Simulation summary

crystal	space group	system	functional	remark	highest optical phonon frequency at Γ [cm⁻¹]
B2 RhAl	Pm-3m	-3% biaxial strain in the (110) plane	HSE03	without LO-TO splitting	348